According to r2SCAN, an ordered substitutional alloy with V occupying 1/16 of the Mo sites in Mo in No. 229 (neutral Mo15V supercell, space group Pm-3m, uniaxial tension along [100], transverse stresses relaxed) (remark: not checked against measurements; earlier instabilities weren't tested; too small to tell from the k-mesh's error) has a relative change in theoretical tensile strength σ_th vs. the pure host of -1.8 %.